orthorhombic WHfO5 [Pmma] / GGA-PBEsol / computed gap between filled and empty levels 0.068 eV
orthorhombic Al4NiTi [Amm2] / rSCAN / computed band gap 0.0 eV
orthorhombic WTaN2 [Pmm2] / r²SCAN / lattice constant a 2.876 Å / lattice constant b 2.900 Å / lattice constant c 5.017 Å
triclinic Zn4Mg3S6Se [P1], neutral Mg vacancy (site 2 of 3), 28-atom cell, chemical potentials of the pure elements / SevenNet-l3i5+D3(BJ) (machine-learned potential) / defect formation energy 5.5 eV
TaSi2C3 [P3m1], neutral Si vacancy (site 2 of 4), 48-atom cell / GGA-PBEsol / density of states within about 0.4 eV of the Fermi level 0.238 states/eV per atom
orthorhombic Ge2N2O [Imm2], (110) face, 8.8-Å-thick slab / PBEsol+D3 / surface energy 1.9 J/m2
monoclinic Si4GeCSn2 [Cm] / GGA-PBEsol / density of states within about 0.4 eV of the Fermi level 0.145 states/eV per atom / energy of mixing from Si2GeSn and Si2CSn in the Cm structure 9.774 meV/atom
2H-SnS2 [P-3m1], sheet, 2 layers / PBE0@PBE / computed band gap 3.0 eV; vs experiment: SnS2 (P-3m1): band gap 2.27 eV (monolayer)
rhombohedral Sc2O3 [R-3c], (0001) face, 4.8-Å-thick slab / GGA-PBE / ionization energy 3.9 eV
cubic Fe2CoO4 [Fd-3m] / r²SCAN / net moment 1.3 μB/atom; vs experiment: saturation moment per atom 0.529 μB (inverse spinel, extrapolated to 0 K)
L10 FeNi, (101) face, 8.2-Å-thick slab / r²SCAN (remark: doubtful: it includes the strain energy of another functional's geometry) / surface energy 2.3 J/m2
monoclinic Pt8GeSi3 [C2/m] / WC / density of states within about 0.4 eV of the Fermi level 0.273 states/eV per atom
tetragonal In3AsP2 [P4mm] / revPBE / density of states within about 0.4 eV of the Fermi level 0.376 states/eV per atom
monoclinic Ge5Si [Cm], neutral Si antisite on the Ge site (site 3 of 5), Ge-rich limit, 24-atom supercell under +1.5% (11-20) biaxial strain ({110} of the parent cubic lattice) / revTPSS (remark: doubtful: it includes the strain energy of another functional's geometry) / defect formation energy -0.1 eV
monoclinic Pd2TiZrSi4 [Pm], As on the Si site (site 1 of 4), sublattice concentration 1/16 / r²SCAN / substitution energy -0.2 eV
monoclinic GaInPSb [Cm] / PET-MAD-S 1.6 (machine-learned potential) / highest zone-centre vibration of the computed cell 316.4 cm⁻¹